DFT results

* WSiGe(010) [Cmmm], 4.0 Å film: PET-OMAD-S (machine-learned potential) specific surface energy 1.98 J/m2